HgMgSeTe (P3m1) was studied in SevenNet-0 (machine-learned potential) (remark: without LO-TO splitting), where its highest optical phonon frequency at Γ equals 248 cm⁻¹.

Within MACE-MPA-0 (machine-learned potential), Rb₂In₂PbSn (P4mm) (remark: without LO-TO splitting) is found to have a highest optical phonon frequency at Γ of 109 cm⁻¹.

KTlCdSnS4 (I222) was studied in PET-OMat-S (machine-learned potential) (remark: without LO-TO splitting), where its highest optical phonon frequency at Γ equals 334 cm⁻¹.

Within PBEsol, Mg₂CdZnO₄ (Pm) (+1.6% uniaxial strain along [100], other dimensions held) (remark: without LO-TO splitting) is found to have a highest optical phonon frequency at Γ of 572 cm⁻¹.

KNaTa₂O₆ (Amm2) was studied in MACE-MPA-0 (machine-learned potential) (remark: without LO-TO splitting), where its highest optical phonon frequency at Γ equals 857 cm⁻¹.

Within PET-MAD-S 1.6 (machine-learned potential), HfZr3Ti3Ga (P3m1) (remark: without LO-TO splitting) is found to have a highest optical phonon frequency at Γ of 231 cm⁻¹.

Within PBEsol, V₅Pb (Cmmm) (remark: without LO-TO splitting) is found to have a highest optical phonon frequency at Γ of 321 cm⁻¹.

Ca₂Ru₃O₈ (C2/m) was studied in r²SCAN (remark: doubtful; without LO-TO splitting), where its highest optical phonon frequency at Γ equals 731 cm⁻¹.

Within PET-OMat-S (machine-learned potential), Ru₂Co₃Ga (Cmmm) (remark: without LO-TO splitting) is found to have a highest optical phonon frequency at Γ of 301 cm⁻¹.

Ru₃Pd₃Al₅Sn (Cmm2) was studied in PET-OMAD-S (machine-learned potential) (remark: without LO-TO splitting), where its highest optical phonon frequency at Γ equals 376 cm⁻¹.

Within PET-OMat-S (machine-learned potential), V₄Mo₃Ru (P4/mmm) (remark: without LO-TO splitting) is found to have a highest optical phonon frequency at Γ of 313 cm⁻¹.

Within MACE-MPA-0 (machine-learned potential), DySnO (P4/nmm) (remark: not the ground state; without LO-TO splitting) is found to have a highest optical phonon frequency at Γ of 457 cm⁻¹.

Within MACE-MPA-0 (machine-learned potential), GaAl₆P₇ (R3m) (remark: without LO-TO splitting) is found to have a highest optical phonon frequency at Γ of 449 cm⁻¹.

CoGe4 (P3121) was studied in PBEsol (remark: without LO-TO splitting), where its highest optical phonon frequency at Γ equals 267 cm⁻¹.

Within PET-OMAD-S+D3(BJ) (machine-learned potential), Al₄PAs₃ (Amm2) (remark: without LO-TO splitting) is found to have a highest optical phonon frequency at Γ of 412 cm⁻¹.

Within rev-vdW-DF2, ZrHfSe2Te2 (P2/m) (remark: without LO-TO splitting) is found to have a highest optical phonon frequency at Γ of 225 cm⁻¹.